Calculated properties

## LiMgLaPd$_2$ [F222]
optB88-vdW results
mean atomic volume: 20.6 Å³/atom

## Cd$_4$HgSSe$_4$ [R3m], +0.8% biaxial strain in the (0001) plane
SOGGA results
mean atomic volume: 27.6 Å³/atom